First-principles data

MACE-MPA-0+D3(BJ) (machine-learned potential) run on lanthanum orthotantalate in C2/c, (010) slab, 5.7 Å thick finished: surface energy = 1.31 J/m2
r²SCAN run on NaLaTe₂ in R3̄m, (101̄0) slab, 6.6 Å thick finished: surface energy = 0.58 J/m2
r²SCAN run on zinc-blende AlP in F-43m, (110) surface, 11.7 Å film (remark: doubtful: it includes the strain energy of another functional's geometry) finished: surface energy = 1.04 J/m2
GGA-PBEsol run on Gd2O2Se in I4/mmm, (101) surface, 10.9 Å film finished: surface energy = 0.91 J/m2
r²SCAN run on rock-salt aluminium arsenide, (001) slab, 10.5 Å thick finished: surface energy = 0.43 J/m2
GGA-PBEsol run on FeNiTe₂ in P3̄m1, (112̄0) slab, 5.8 Å thick (remark: doubtful) finished: surface energy = 0.84 J/m2
PET-MAD-S 1.6 (machine-learned potential) run on C54 TiSi2 in Fddd, (001) surface, 10.6 Å film finished: surface energy = 1.95 J/m2
r²SCAN run on cesium hexabromoselenate(IV) in Fm3̄m, (111) slab, 6.2 Å thick finished: surface energy = 0.09 J/m2